First-principles data

N12 run on indium gallium arsenide In6GaAs7 [P1], substitutional Ge on the As site (GeAs) (site 3 of 4), 1 of 14 replaced finished: substitution energy = 1.3 eV
r²SCAN+D3(BJ) run on TiPt4S4Se6 [P3m1], neutral Ti interstitial, 45-atom cell finished: largest shift of a host atom = 0.210 Å
HSE06+D3(BJ) run on S2Se2SnZr [Pmn2_1], sheet, 3-layer-thick film finished: calculated band gap = 0.7 eV
PBEsol run on V-Mo-Ir compound V2MoIr [Fm-3m], substitutional Zr on the vanadium site (Zr(V)), 1 of 16 replaced finished: substitution energy = 0.2 eV
PBEsol run on wurtz-stannite CdCu2S4Si, substitutional As on the S site (AsS) (site 1 of 3), 1 of 16 replaced finished: substitution energy = 1.7 eV
PBEsol run on Ca5Sn2Sb [I4/mcm], neutral O interstitial, 32-atom cell, from the pure elements finished: defect formation energy = -5.6 eV
PBEsol run on LaSeSrTe(11-20) surface [R3m], 6.6 Å slab finished: surface energy = 0.8 J/m²
r2SCAN run on Ba-Zn-In compound BaZnIn6 [P4/mmm], neutral Ba interstitial (Ba(i)), simulation box of 32 atoms finished: density of states within about 0.4 eV of the Fermi level = 0.314 states/eV per atom
BEEF-vdW run on lanthanum rhodium phosphide LaRh2P2 [I4/mmm], neutral Rh vacancy (VRh) (5-fold site), simulation box of 30 atoms finished: density of states within about 0.4 eV of the Fermi level = 0.446 states/eV per atom
LDA run on Ti6Pb2O [P-3m1], Ge substituting for Pb, 1 in 6 (remark: doubtful: it includes the strain energy of another functional's geometry) finished: substitution energy = -0.9 eV
r2SCAN run on Cu6Zn5Ge [P2/m], (001) surface, 19.1 Å film finished: surface energy = 1.2 J/m²
PBEsol+U run on ErFS [P4/nmm] (remark: not the ground state) finished: calculated band gap = 0.0 eV